Computed values

## Y3Sc2AlN6 in P3m1
DFT (PBE) results
formation enthalpy: -1.58 eV atom⁻¹

## tetragonal Sr2ZrNbO6 in P4/mmm
RPBE results
remark: doubtful: it includes the strain energy of another functional's geometry
formation enthalpy: -2.86 eV atom⁻¹

## rhombohedral ScGaSe2Te in R3m
r2SCAN+rVV10 results
formation enthalpy: -1.08 eV atom⁻¹

## tetragonal Hg3CdS2Te2 in P4/mmm
PET-MAD-S 1.6 (machine-learned potential) results
formation enthalpy: -0.13 eV atom⁻¹

## C14 ScFe2, spins ferromagnetic
DFT (r2SCAN) results
remark: doubtful: it includes the strain energy of another functional's geometry
formation enthalpy: -0.11 eV atom⁻¹

## tetragonal LuTe2 in P4/nmm
DFT (r2SCAN) results
formation enthalpy: -1.16 eV atom⁻¹

## orthorhombic Sc3Fe4Ge4 in Immm
DFT (PBE) results
formation enthalpy: -0.51 eV atom⁻¹

## tetragonal ordered AlP0.6As0.4 in I-4m2
PET-MAD-S 1.6 (machine-learned potential) results
formation enthalpy: -0.68 eV atom⁻¹